Computed values

When LiPd2Sn in Fm-3m is calculated with BLYP, the stiffness matrix element C44 is 34.30 GPa and the isotropic Poisson ratio (VRH) is 0.399.
When W₂Mo₅ in No. 12 is calculated with r²SCAN, the minimum first-shell coordination distance d_min of W is 2.733 Å and the maximum first-shell bond length around tungsten is 2.743 Å.
When a sheet of ZrTiSnSe6 (+2.4% biaxial strain in its plane) is calculated with HSE, the calculated lowest direct bandgap is 1.418 eV.
When TaMnMoP₃ in No. 146 is calculated with GGA-PBE, the formation energy is -0.6 eV per atom.